an O vacancy in amorphous In-Sn-Zn oxide (In:Sn:Zn = 4:1:1), mean over sites by DD-PBE0 + transition-state theory with r2SCAN prefactors (remark: a learned potential made the glass; not checked against measurements; leaves out hops that are too fast for the theory, which lowers the mean) => log10 rate constant (s⁻¹) at 100 °C for the lowest-barrier vacancy migration step, q = +2 3.7, log10 rate constant (s⁻¹) at 250 °C for the lowest-barrier vacancy migration step, q = +2 6.4, log10 rate constant (s⁻¹) at 400 °C for the lowest-barrier vacancy migration step, q = +2 7.9
bare MgO(100) surface, ordered monolayer of the alcohol C18H38O (R-OH → RO* + H*, R = octadecyl, H* on a surface anion), 3.79 molecules/nm², 1 per cell by optB88-vdW on rev-vdW-DF2 geometries (remark: this kind of calculation missed its lab check; such changes were mostly too negative; protons moved, so the layer isn't quite the equation's product) => coating-induced vacuum level shift without band bending -0.49 eV
cubic ordered Mg0.25Zn0.75Se (P-43m, #215), As at the Se position, ordered alloy by G0W0@r2SCAN + r2SCAN relaxation energies (remark: the host's gap may be too narrow; not converged with the cell's size; not checked against measurements) => acceptor ionization energy (0/1−) 1.16 eV
amorphous In-Zn oxide (In:Zn = 5:1), In atom (bonded to 6 O; 3.67 Å from the defect) at interstitial H (charge +1; as a hydroxyl; nearest metals Zn at 2.4 Å, In at 2.6 Å, Zn at 2.7 Å, In at 2.7 Å and In at 2.8 Å) by r2SCAN meta-GGA (remark: not checked against measurements; a learned potential made the glass; without the cell's charged background, about 0.2 eV higher per unit of positive charge; with the core hole its sign may differ) => ΔEB(In 1s, initial state) with respect to the pristine-film In average -0.56 eV, In 1s binding energy shift in the initial-state approximation, relative to the same atom without the defect 0.12 eV
monoclinic hafnium oxide (P21/c, #14), pair made of Lu at the Hf position and W at the Hf position, charge -1, spin 1, about C1 symmetry, nucleus: Hf with 7 O at 2.04 to 2.24 Å, 3.4 Å from the atom with the most spin by PBEsol on HSE06 geometries (remark: hardly checked against measurements for such a metal; the isotropic part lacks core polarization) => isotropic hyperfine coupling constant of ¹⁷⁷Hf 6.52 MHz, ¹⁷⁷Hf dipolar HFC A_dip (A∥ = A_iso + 2A_dip) 0.17 MHz
bare GaN(10-10) surface, C atom (bonded to 2 H, C and Al; one of 2 alike) of intact adsorbed AlEt3, adsorbed at a surface density of 1.01 × 10¹⁴ per cm² by r2SCAN+rVV10 (remark: at best metastable, as a reacted form is lower) => length of the C–H bond 1.10 Å, bond distance R(C–C) 1.53 Å, length of the C–Al bond 1.98 Å, z coordinate relative to the highest non-hydrogen atom of the slab without adsorbate 2.9 Å
theta-alumina, pair made of Mg at the Al position and a H interstitial defect, charge +1, spin 1/2, on the Al site with 6 O at a mean 1.93 Å, about C1 symmetry, nucleus: O with 2 Al at 1.73 Å and 1 Mg at 1.94 Å, 2.82 Å from the atom with the most spin by HSE06 hybrid DFT (remark: HSE06, which gave the structure, may spread the hole too far) => ¹⁷O Fermi contact term -4.78 MHz, anisotropic ¹⁷O hyperfine coupling constant b (A∥ = a + 2b) -5.27 MHz, electric quadrupole interaction constant eQV_zz/h of O-17 3.23 MHz, η 0.20, integrated spin magnetization in the atom's Voronoi volume 0.028 electrons, atomic s spin population ρs (PAW sphere) 0.001 electrons
gaseous MnCp(CO)(N2), name: carbonyl(cyclopentadienyl)(dinitrogen)manganese by binary-encounter-Bethe (BEB) theory on G0W0 levels//ωB97X-D3(BJ) (remark: not checked against measurements; a ground state's spin is unsure) => kiz (Maxwellian, Te = 2 eV) 1.2e-15 m³/s, kiz (Maxwellian, Te = 3 eV) 6.4e-15 m³/s, kiz (Maxwellian, Te = 5 eV) 3.3e-14 m³/s, kiz (Maxwellian, Te = 10 eV) 1.5e-13 m³/s
O vacancy near the interface of orthorhombic HfO2(100) on amorphous SiO2, 0.3 Å into orthorhombic HfO2 from interface 2, site bonded to 2 Hf + 1 Si by HSE06 hybrid DFT (remark: one site in one model; this method missed its lab check; includes rebonding) => vertical charge transition level (-2 → -1, at the charge--2 geometry) above the valence band edge of orthorhombic HfO2 4.31 eV, E_rel (q: -2 → -1, after the vertical transition) 1.22 eV, mass-weighted displacement ΔQ between charge states -1 and -2 5.6 amu^½ Å
amorphous Ga-Zn mixed oxide with a molar Ga-to-Zn ratio of 1:1, Ga atom (bonded to 4 O; 3.99 Å from the defect) at an O vacancy holding one H (charge -1; as H on metal; the missing O was bonded to 2 Ga and 2 Zn; nearest metals Ga at 1.1 Å, Ga at 1.7 Å, Zn at 2.3 Å, Zn at 2.4 Å and Zn at 3.5 Å) by HSE06 on r2SCAN geometries (remark: such values missed their lab check; a learned potential made the glass; metals trap two of the electrons) => gallium-71 quadrupolar coupling C_Q 21.1 MHz
the gas-phase abstraction WF6 + GeH3 → WF5 + GeH3F by ωB97M-V//ωB97X-D3(BJ) (remark: this method missed its lab check on activation energies; strong spin-orbit coupling is left out) => enthalpy of the doublet transition state relative to the separated reactants at 298 K 13.2 kJ/mol
Cl diffusion along the Σ19 (116)[1-10] symmetric tilt grain boundary in bcc Mo by DFT (PBEsol) (remark: the same calculation in r2SCAN missed its lab check) => diffusion activation energy along [1-10], including any defect formation 1.28 eV, diffusion activation energy along [33-1], including any defect formation 3.18 eV, activation energy in the easiest direction minus the bulk value -1.88 eV, Qgb − Qv + E_seg (minimum over directions, E_seg < 0 for segregation) -4.80 eV
gas-phase dissociative electron attachment e⁻ + AlCl2(OSiMe3) → AlCl(OSiMe3)⁻ + Cl by CCSD(T)//ωB97X-D3(BJ) (remark: not checked against measurements) => 0 K thermochemical limit for the reaction 2.94 eV
(0001)-oriented SiC (4H polytype) with one OH bonded to each uppermost silicon atom, band of the Si-O stretch of OH bonded to Hf and Si (2 modes per cell) at the reacting site after the step O-H* + HfCl4 → O-HfCl3* + HCl, in-plane cell area of 1.0 nm² by DFT (PBEsol) (remark: an idealized termination; the product may have lower forms) => intensity-weighted ⟨ν̃_harm⟩ 758 cm-1
amorphous In-Ga oxide (In:Ga = 1:1), In atom (with a share of the trapped electrons; neighbours O at 2.06, 2.11 and 2.24 Å; nearest metal In at 2.79 Å; 4.55 Å from the defect) at interstitial H (charge -1; as a hydroxyl; nearest metals Ga at 2.3 Å, Ga at 2.6 Å, In at 2.6 Å, Ga at 2.7 Å and In at 2.7 Å) by HSE06 on r2SCAN geometries (remark: such values missed their lab check, which had only other elements; a learned potential made the glass; metals trap two of the electrons, and in HSE06 such forms are almost never as stable as charge +1; includes a lasting rearrangement of the glass) => ¹¹⁵In quadrupole coupling C_Q (eQV_zz/h) 431 MHz, quadrupole asymmetry parameter η 0.34
Cr at the coincidence interface of Cu(111) with bcc Ta(110), one solute atom per 0.78 nm², matched at 14:10 surface cells, rotated by 10.2°, Ta strained by 3.1% and -2.7% by DFT (PBEsol) (remark: the same calculation in r2SCAN missed its lab check; an idealized interface, with no sites tried inside the Ta; the conductor would break within itself first) => effect of solute on work of separation, per solute atom, Rice-Wang (positive = cohesion-enhancing, negative = embrittling), Cu-side fracture surface carrying the solute 0.41 eV
amorphous Ga-Zn mixed oxide with a molar Ga-to-Zn ratio of 5:1, O atom (neighbours Ga at 1.82 Å (which has 4 O), Ga at 1.85 Å (3 O), Ga at 1.86 Å (5 O); 2.46 Å from the defect) at an O vacancy holding one H (charge -1; as H on metal; the missing O was bonded to 3 Ga; nearest metals Ga at 1.5 Å, Ga at 1.5 Å, Ga at 1.8 Å, Ga at 3.3 Å and Ga at 3.5 Å) by HSE06 on r2SCAN geometries (remark: such values missed their lab check; a learned potential made the glass; metals trap two of the electrons; the sign means little, as η is near 1) => ¹⁷O QCC (C_Q) 4.86 MHz, quadrupole asymmetry parameter η 0.90
cubic yttrium oxide (Ia-3, #206), pair made of Ge at the Y position and an O vacancy, charge +1, on the Y site with 6 O at 2.25 to 2.33 Å, atom: Ge with 3 O at 1.92 to 1.96 Å, part of the defect by r2SCAN meta-GGA => Ge Bader charge q (ground state) 1.22 e
the gas-phase silylation Co(tmeda)Cl2 + SiH2Cl2 → Co(SiHCl2)(tmeda)Cl + HCl, tmeda: tetramethylethylenediamine by transition-state theory with Eckart tunneling on ωB97M-V//ωB97X-D3(BJ) (remark: not checked against measurements) => log10 of the reaction efficiency k/k_coll at 100 °C in the high-pressure limit -26.6, log10 of the reaction efficiency k/k_coll at 200 °C in the high-pressure limit -22.3, log10 of the reaction efficiency k/k_coll at 300 °C in the high-pressure limit -19.5, log10 of the reaction efficiency k/k_coll at 400 °C in the high-pressure limit -17.5
silicon (Si), pair made of a Se substitutional and a Se substitutional, charge +1, spin 1/2, about D3d symmetry, nucleus: Si with 4 Si at 2.35 to 2.36 Å, 3.86 Å from the atom with the most spin, mean of 6 alike by HSE06 hybrid DFT (remark: probably depends on the cell's size; sensitive to the k-mesh; the isotropic part lacks core polarization) => smallest-magnitude principal value of the ²⁹Si hyperfine tensor -13.9 MHz, ²⁹Si hyperfine parameter A2 (principal values ordered by magnitude) -14.0 MHz, largest-magnitude principal value of the ²⁹Si hyperfine tensor -15.3 MHz
Sc-doped polar orthorhombic Hf0.75Zr0.25O2 (Pca2₁) with Sc on 12.5% of cation sites and charge-compensating vacancies on 3.12% of O sites, stress-free, single Hf21Zr7Sc4O62 special quasirandom structure, lowest-barrier path found without constraints for polarization reversal in 32 formula units by HSE06 on r2SCAN+rVV10 geometries (remark: not checked against measurements) => ferroelectric switching barrier 24.0 meV per formula unit
HfI adsorbed on Hf/N-terminated HfN(100) by RPBE//rev-vdW-DF2 (remark: the same calculation in rev-vdW-DF2 missed its lab check) => E_form (ref. Hf(s), HI(g), H2(g)) -0.33 eV
bare wurtzite ZnO(10-10), surface Zn atom (bonded to 3 O, and to C of the adsorbate; 0.3 Å above the adsorbate-free surface's top heavy atom; one of 2 alike) beside the adsorbed product of the step AlMe2* → AlMe* + Me* (earlier: AlMe3 monomer dissociates at its bond to Me), coverage 0.75 per nm² by r2SCAN ΔSCF on r2SCAN+rVV10 geometries (remark: its lab check passed, but had no case like this; its calibration, in a metal, may not carry over; the product may have lower forms) => EB(Zn 2p3/2) (adsorbate-free surface E_vac = 0, calibrated to one experimental line) 1026.12 eV
CdTe (F-43m) with As on 3.12% of the Te sites (4.5×10²⁰ cm⁻³), periodic array of neutral dopants, at the undoped r2SCAN+rVV10 lattice, no spin-orbit coupling by HSE06 on r2SCAN geometries (remark: not checked against measurements) => valence-band shift ΔEv relative to the undoped crystal, aligned at the host cores 0.093 eV, VBM spectral weight 95 %, As-projected weight of the valence-band edge 5.3 %, CBM shift upon doping, with host-core alignment 0.016 eV, spectral weight retained by the conduction band edge 100 %, As character of the CBM 1.6 %
wurtzite Al0.67Sc0.33N(0001) capacitor with short-circuited Ir(111) electrodes, 8 cation planes thick, ordered alloy with zigzag chains of the rarer cation, fcc Ir strained to fit the film, abrupt single-domain model, polarized from bottom to top, with one N moved from the film's outermost layer into the electrode at the top interface, one per 55 Å², neutral cell, planes counted from the interface that the polarization points away from by r2SCAN+rVV10 (remark: not checked against measurements) => avg. cation Bader charge, cation plane no. 7 2.22 e, avg. cation Bader charge, cation plane no. 8 2.10 e
[Ge(C2H5NO2)(OH)(H2O)]+ in aqueous media, trigonal pyramidal, singlet, ligand bound by 1 carboxyl O, protonated at amine N; ligand, in any protonation state: glycinate by ωB97M-V/SMD//B3LYP-D4 with 12 explicit outer waters => sum of IAO charges on the outer-shell water molecules 0.23 e
amorphous Ga2O3, O atom (of those within 4 Å) whose 1s level changes most at an O vacancy holding one H (charge +1) by LAK ΔSCF on r2SCAN geometries (remark: not checked against measurements; a learned potential made the glass; some sites include a lasting rearrangement of the glass) => O 1s XPS BE shift variability between sites (1 SD, n = 24) 0.44 eV
bare (10-10)-oriented ruthenium surface, ordered monolayer of the amine C4H11N (R-NH2 → RNH2*, R = butyl), 4.36 molecules/nm², 1 per cell by BEEF-vdW on rev-vdW-DF2 geometries (remark: not checked against measurements) => monolayer formation energy per molecule from the uncoated substrate and the vapor (negative values favorable) -1.01 eV, bare-surface work function Φ0 4.96 eV
zinc selenide (ZnSe), P at the Se position, minimum-energy configuration at every charge state by HSEsol (remark: not checked against measurements) => lowest principal elastic dipole moment at charge 0 (positive sign: defect expands the lattice) -4.7 eV, intermediate eigenvalue of the elastic dipole tensor in charge state 0 (positive for lattice expansion) -0.2 eV, largest eigenvalue of the defect force-dipole tensor at charge 0 (positive when the defect expands the lattice) -0.2 eV
the aqueous cleavage of the Sn-O bond of Sn(OH)3-OIn(OH)2(H2O) (a cluster model of an oxide of In, Ga, Zn or Sn, such as IGZO or ITO) by H2O2 (keeping its O-O bond), 3 further explicit waters, etchant at 1 mol/L, a path on which the metal first binds the new group by ωB97M-V/C-PCM//B3LYP-D4 (remark: this method missed its lab check; includes the metal's uptake of water; the metal may hold too few waters; forms with a further bridge, which can be much lower, were left out) => Gibbs free energy of the reactant complex relative to the separated reactants at 25 °C -100.8 kJ/mol, Gibbs energy of activation for TS1 measured from the separated reactants (Sn-O formation and H transfer, 25 °C) -89.2 kJ/mol, ΔG of the intermediate vs. separated reactants (bond intact, new ligand other than H2O on the metal, 25 °C) -111.2 kJ/mol, G_rel(TS2) at 25 °C (Sn–O bond rupture, isolated reactants = 0) -57.4 kJ/mol, Gibbs free energy of the product complex relative to the separated reactants at 25 °C -73.0 kJ/mol
the gas-phase abstraction WOF4 + SiH3 → WOF3 + SiH3F by transition-state theory with Eckart tunneling on CCSD(T)//ωB97X-D3(BJ) (remark: not checked against measurements; a lower saddle may exist; strong spin-orbit coupling is left out; its basis overbinds saddles with such heavy atoms, so the barrier is probably too low) => log₁₀ of the second-order rate constant (cm³ molecule⁻¹ s⁻¹) in the infinite-pressure limit at 100 °C -17.6, log₁₀ of the second-order rate constant (cm³ molecule⁻¹ s⁻¹) in the infinite-pressure limit at 200 °C -16.7, log₁₀ of the second-order rate constant (cm³ molecule⁻¹ s⁻¹) in the infinite-pressure limit at 300 °C -16.0, log₁₀ of the second-order rate constant (cm³ molecule⁻¹ s⁻¹) in the infinite-pressure limit at 400 °C -15.6
zircon-type ZrSiO4, pair made of N at the O position and an O vacancy, charge +2, spin 1/2, about Cs symmetry, nucleus: Zr with 6 O at 2.05 to 2.33 Å and 1 N at 2.23 Å, 2.23 Å from the atom with the most spin by r2SCAN on HSE06 geometries (remark: the isotropic part lacks core polarization; in a test radical the isotropic part was over 25% off the all-electron value) => b(⁹¹Zr) (axial hf coupling, A∥ = a + 2b) 1.25 MHz